Computed values

We ran DFT-r2SCAN on one excess H2O in molecular or dissociated (2 OH) form in a-InGaZnO (In/Ga/Zn = 2/1/2) (at a site beside a void where it rests at charge 0 as two hydroxyls, with O bonded to Ga at 1.85 Å, Zn at 1.97 Å, and O bonded to Zn at 2.01 Å, In at 2.13 Å) (remark: a learned potential made the glass; not checked against measurements, and a related check on crystals missed; one site in one model) and found that its E_2OH − E_molecule is -0.47 eV.